crystal & symmetry & functional & bulk modulus K [GPa] \\
\hline
Mo$_{2}$TiHfO$_{10}$ & P$\bar{1}$ & MACE-MPA-0 (machine-learned potential) & 45 \\
Ni$_{3}$Ag$_{7}$ & C2/m & EAM (force field) & 111 \\
Mn2Zr2CSi2 & I4/mmm & DFT-PBEsol & 192 \\
Al$_{5}$RhZr & P4/mmm & PET-OMAD-S (machine-learned potential) & 110 \\
BaAg2 & Cmmm & PET-MAD-S 1.6 (machine-learned potential) & 43 \\
Pd$_{3}$ScIn$_{2}$ & P4/mmm & DFT-PBEsol & 132 \\
InCs$_{2}$H$_{5}$ & P4/mmm & DFT-r2SCAN & 17 \\
Mg5ZnSSe5 & R3 & PET-MAD-S 1.6 (machine-learned potential) & 51 \\
SrMoSe3 & Pm-3m & DFT-HSE06 & 81 \\
CdAl$_{7}$Ir$_{2}$Ba$_{2}$ & P2/m & DFT-PBEsol & 56 \\
FeGa$_{3}$La$_{4}$O$_{12}$ & P$\bar{1}$ & DFT-HSE06 & 178 \\
Sr4BaO5 & I4/m & DFT-PBEsol & 89 \\